First-principles data

RPA@r²SCAN predicts that the Ti-Ta-W compound Ti₂TaW₅ in C2/m (remark: doubtful: it includes the strain energy of another functional's geometry) has an energy of mixing from TiW3 and TiTa3 in the Immm structure of 10.71 meV/atom.